compound	case	theory	remark	average bond length d_avg between surface NH2 and its 2 coordinating cations [Å]	average Bader charge on surface NH2 groups coordinated to 2 metal atoms [e]	Bader charge averaged over surface NH3 species that bind no cation [e]	mean surface M–(μ_1-NH3) distance [Å]	⟨q_Bader⟩ of μ_1-NH3 at the surface [e]	mean cation–O bond length for 3-coordinate O at the surface [Å]
isolated (01-11)-oriented La2O3 film with 6 cation layers, taken from the hexagonal P-3m1 structure	hkl for a 3.9 × 3.9 × 6.1 Å cell, 2×1 in-plane cell, +3 NH3 per face per 55 Å²	r2SCAN+rVV10	not checked against measurements	2.64	-0.74	-0.02	2.79	-0.01	2.35